First-principles data

DFT (r2SCAN) predicts that Ca₂RuIrO₆ (space group P2₁/c, #14) has a ΔHf of -1.98 eV/atom.

DFT (r2SCAN) predicts that Mg5TeSe4 (space group Immm) has a ΔHf of -1.34 eV/atom.

DFT (r2SCAN) gives Ti₂FeRu₃Rh₂B₂ (space group P2/m, #10) a ΔHf of -0.60 eV/atom.

DFT (r2SCAN) predicts that orthorhombic MnCoSi (space group Pnma) has a ΔHf of -0.46 eV/atom.